First-principles data

| Crystal | Case | Functional | Remark | Result |
|---|---|---|---|---|
| β-Si<sub>3</sub>N<sub>4</sub>(0001) slab carrying 6.0 OH and 6.0 NH per square nanometer | one impact of a neutral 50 eV Ar atom, incidence along the normal, b = 0.96 Å to O at height 1.2 Å above the top and b = 1.84 Å to H at height 1.1 Å above the top, aimed 0.1 Å from the highest Si atom, slab at 0 K | r2SCAN molecular dynamics | one trajectory, not a mean | greatest depth of the Ar (below the host's highest atom, negative above it) -0.91 Å; closest approach of the projectile to any H atom 1.89 Å; closest approach of the projectile to any N atom 1.88 Å; closest approach of the projectile to any O atom 1.56 Å; closest approach of the projectile to any Si atom 1.51 Å; greatest recoil energy of any of the slab's Si atoms 8.45 eV |
| bare Si(100)-p(2×2) surface with asymmetric dimers | one impact of a neutral 35 eV Ar atom, normally incident on a substrate at 0 K, aimed 0.1 Å off the outermost silicon atom, along a line 0.10 Å from top-layer silicon and 1.82 Å from silicon 1.4 Å beneath the top | r2SCAN molecular dynamics | the slab is thin for this impact; one trajectory, not a mean | greatest depth of the Ar (below the host's highest atom, negative above it) 0.31 Å |
| α-quartz SiO<sub>2</sub>(0001) bearing 9.7 nm⁻² geminal silanols, OH-to-F exchanged at 6.3 nm⁻² | one impact of a neutral 50 eV Ar atom, normal incidence, impact parameter 0.42 Å to a topmost F and 1.70 Å to H at 0.1 Å below the top, T = 0 K | r2SCAN molecular dynamics | one trajectory, not a mean | greatest depth of the Ar (below the host's highest atom, negative above it) 1.09 Å; closest approach of the projectile to any F atom 1.37 Å; closest approach of the projectile to any H atom 1.78 Å; closest approach of the projectile to any O atom 1.97 Å; closest approach of the projectile to any Si atom 2.35 Å |
| pristine copper (111) surface | one impact of a neutral 50 eV Ar atom, impact at 75° to the surface normal on a slab at 0 K, incoming line at perpendicular distances of 1.68 and 0.98 Å from two uppermost Cu atoms | r2SCAN molecular dynamics | one trajectory, not a mean | greatest depth of the Ar (below the host's highest atom, negative above it) -1.64 Å; closest approach of the projectile to any Cu atom 1.72 Å; greatest recoil energy of any of the slab's Cu atoms 1.15 eV |